Calculated properties

compound & symmetry & case & method & remark & static dielectric constant & experiment \\
\hline
elpasolite YLiCs$_2$Cl$_6$ & - & - & GGA-PBE & - & 14.0 & - \\
trigonal TiCs$_2$F$_6$ & P$\bar{3}$m1, No. 164 & +0.75% (0001) biaxial strain & GGA-PBEsol & - & 8.9 & - \\
trigonal ordered In$_{0.25}$Al$_{0.75}$N & P3m1, No. 156 & - & GGA-PBEsol & - & 9.8 & - \\
antifluorite K$_2$O & Fm$\bar{3}$m, No. 225 & - & GGA-PBE & - & 9.3 & static permittivity 16 (at 450 MHz) \\
chernovite (YAsO$_4$) & - & +1.6% strain applied along the [100] axis & GGA-PBE & - & 10.5 & - \\
Y2ScInN4 & R-3m & - & GGA-PBE & - & 58.7 & - \\
rhombohedral HfMgO$_3$ & R3m, No. 160 & - & GGA-PBE & - & 18.5 & - \\
4H-SiC & - & +0.5% (10$\bar{1}$0) biaxial strain & GGA-PBEsol & - & 10.6 & SiC (4H, P63mc): static permittivity 10 (298 K, undoped) \\
trigonal ordered Mg$_{0.5}$Zn$_{0.5}$O & P3m1, No. 156 & +2.4% strain applied along the [0001] axis & GGA-PBE & - & 8.0 & - \\
orthorhombic ordered Ge$_{0.5}$Si$_{0.5}$O$_2$ & Cmmm, No. 65 & with the lattice vectors of SnSiO$_4$ & GGA-PBEsol & doubtful & 25.1 & - \\
InGa2AlP4 & P-4m2 & +4.5% uniaxial strain along [001], other dimensions held & GGA-PBEsol & doubtful & 13.5 & - \\
zinc blende GaN & - & (001) in-plane biaxial strain of +3%, no out-of-plane cell relaxation & GGA-PBEsol & doubtful & 11.8 & unstrained GaN (zincblende, F-43m): static permittivity 9.4 (300 K) \\
tetragonal ordered BaTi$_{0.5}$Zr$_{0.5}$O$_3$ & P4mm, No. 99 & - & GGA-PBEsol & - & 53.8 & - \\
β-PbF$_2$ & - & - & LDA & - & 23.0 & static permittivity 29 (fluorite, single crystal, 298 K) \\
monoclinic NbTiNO$_3$ & P2$_1$, No. 4 & - & GGA-PBEsol & - & 28.8 & - \\
rhombohedral LiOH & R3m, No. 160 & -4.5% [0001] uniaxial strain, lateral dimensions fixed & r²SCAN & - & 7.4 & - \\
HfZrO4 & Pc & +1% biaxial strain in the (010) plane, other dimensions held & r²SCAN & - & 19.8 & Hf0.5Zr0.5O2 (alloy, Pca21): static permittivity 33.66 (at 100 kHz, 12 nm ALD ferroelectric film between TiN electrodes, annealed at 500 °C, from butterfly-shaped voltage sweep, capacitance-voltage) \\
wurtzite H$_4$NF & - & -0.5% (0001) biaxial strain & r²SCAN & - & 4.1 & - \\
trigonal ordered Sc$_{0.5}$In$_{0.5}$N & P3m1, No. 156 & +1.5% (0001) biaxial strain & GGA-PBEsol & - & 13.8 & - \\
tetragonal PbTiO3 & P4mm & on the lattice of BaTiO3 & GGA-PBE & - & 146.5 & unstrained PbTiO3 (P4mm): static permittivity 190 (298 K) \\
fluorite-type BaCl$_2$ & - & +1.5% [001] uniaxial strain, lateral dimensions fixed & GGA-PBE & - & 8.7 & unstrained BaCl2 (Pnma): static permittivity 9.81 (298 K) \\
cubic ordered Mg$_{0.75}$Zn$_{0.25}$O & P$\bar{4}$3m, No. 215 & - & GGA-PBE & - & 6.8 & - \\
cubic AlSrLi$_3$Te$_4$ & P$\bar{4}$3m, No. 215 & - & GGA-PBE & - & 9.4 & - \\
ilmenite-type TiZnO$_3$ & - & - & GGA-PBEsol & - & 25.4 & static permittivity 20 (at 1 MHz) \\
tetragonal ordered Ge$_{2.5}$Si$_{0.5}$N$_4$ & I$\bar{4}$, No. 82 & +6.75% [100]/[001] shear strain & r²SCAN & - & 10.8 & - \\
rock salt MgO & - & +3% [111] uniaxial strain, lateral dimensions fixed & GGA-PBEsol & - & 11.0 & unstrained MgO (NaCl type, Fm-3m): static permittivity 10 (at 1 MHz) \\
tetragonal ordered AlP$_{0.75}$As$_{0.25}$ & I$\bar{4}$2m, No. 121 & - & GGA-PBEsol & - & 10.8 & - \\
trigonal InSc$_2$N$_3$ & P$\bar{3}$m1, No. 164 & +2% [0001] uniaxial strain, lateral dimensions fixed & r²SCAN & - & 46.4 & - \\
Y2O3 & R-3c & +1.5% biaxial strain in the (0001) plane, other dimensions held & GGA-PBE & - & 18.9 & Y2O3 (Ia-3): static permittivity 15 (gate dielectric) \\
tetragonal ordered Zn$_{0.5}$Cd$_{0.5}$Te & P$\bar{4}$m2, No. 115 & - & GGA-PBE & doubtful & 13.0 & - \\
tetragonal Ga$_2$Te$_5$ & I4/m, No. 87 & - & r2SCAN+D4 & doubtful & 21.9 & - \\
HfPtSi & F-43m & - & GGA-PBE & - & 19.4 & - \\